First-principles data

compound	symmetry	system	method	length of the most stretched Si–Si bond at 0% shear strain [Å]	length of the most stretched Si–Si bond at 1.4% shear strain [Å]	length of the most stretched Si–Si bond at 3.5% shear strain [Å]	length of the most stretched Si–Si bond at 7% shear strain [Å]	length of the most stretched Si–Si bond at 8.8% shear strain [Å]	length of the most stretched Si–Si bond at 10.5% shear strain [Å]
Si	Fd-3m	periodically ordered alloy containing 1 Te_Si per 16 Si lattice sites, F-43m Si₁₅Te cell, zero net charge, (111)[11-2] shear deformation with all other strains free to relax	DFT (r2SCAN)	2.325	2.328	2.332	2.340	2.343	2.346